Simulation summary

r²SCAN run on As1 B4 P3 in Cm finished: average distance from P to its 4 nearest neighbors = 1.977 Å, average distance from As to its 4 nearest neighbors = 2.036 Å
GFN1-xTB (tight binding) run on Co3 Mo1 Si4 in R3 (remark: without LO-TO splitting) finished: top zone-centre optical mode = 397 cm^-1
N12-SX run on MgZnCdSeTe2 in C2 (remark: doubtful: it includes the strain energy of another functional's geometry) finished: ΔE_mix vs. Imm2 MgZn2SeTe2 and Imm2 MgCd2SeTe2 = 1.003 meV per atom
HSE run on MoAu5 in Cmmm (remark: not the ground state) finished: computed VBM–CBM gap = 0.0 eV